Formula; Space group; Case; Theory; N(E) within ~0.4 eV of E_F [states/eV per atom]
Ta2Nb4C3; Cm; Hf on the Ta site (site 2 of 2), 1 of 6 replaced; r2SCAN+SOC; 0.369